DFT results

1. hexagonal GaN, B–vacancy defect pair (B_Ga–V_Ga), charge -1, spin 1, about C1 symmetry, nucleus: Ga with 4 N at 1.93 to 2.00 Å, 2.0 Å from the atom with the most spin: HSE06 (remark: the isotropic part lacks core polarization) principal ⁶⁹Ga hyperfine value (smallest in size) -44.6 MHz, principal ⁶⁹Ga hyperfine value (middle in size) -47.7 MHz, principal ⁶⁹Ga hyperfine value (largest in size) -50.5 MHz